Computed values

| Formula | Space group | System | Functional | Remark | Result |
|---|---|---|---|---|---|
| AuPt$_3$ | Pm$\bar{3}$m, #221 | - | DFT-LDA | - | density of states within about 0.2 eV of the Fermi level 1.033 states/eV per atom; mean Fermi velocity 4.073 10⁵ m/s |
| LuO$_3$Sc | R3c, #161 | - | HSE06 hybrid DFT | - | volume 12.6 Å³ per atom |
| CoFe$_5$ | Amm2, #38 | +2.4% uniaxial strain along [100] | MEAM (force field) | - | energy relative to the unstrained cell 4.802 meV/atom; uniaxial stress, positive in tension 5.456 GPa |
| Br$_2$Pb$_3$Te$_2$ | C2/m, #12 | - | DD-PBE0 | - | computed smallest direct gap 1.459 eV |
| Al$_4$AsGaP$_4$ | I$\bar{4}$, #82 | - | DFT (PBEsol) | - | static dielectric constant 11.2 |
| TlAgMnSnI6 | R3 | - | MACE-MPA-0 (machine-learned potential) | without LO-TO splitting | highest zone-center phonon frequency 117 cm⁻¹ |
| AlGaNa$_2$SSe$_3$ | P1, #1 | - | WC | doubtful: it includes the strain energy of another functional's geometry | formation energy -0.97 eV per atom |
| Pt$_3$Sb$_2$Zn | Cmcm, #63 | - | MACE-MPA-0 (machine-learned potential) | - | bulk modulus 107 GPa |
| CoIn$_4$ | Im$\bar{3}$m, #229 | - | HSE06 hybrid DFT | - | formation energy 0.02 eV per atom |
| Cd$_5$Mg$_2$Te$_7$ | R3m, #160 | - | PET-MAD-S 1.6 (machine-learned potential) | - | formation energy -0.73 eV per atom |
| PdPtSi$_2$ | P4mm, #99 | -0.5% uniaxial strain along [100] | HSE06 hybrid DFT | - | volume 14.2 Å³ per atom |
| GaInN$_5$Sc$_3$ | Imm2, #44 | - | r2SCAN meta-GGA | - | mean electron effective mass 0.36 electron masses |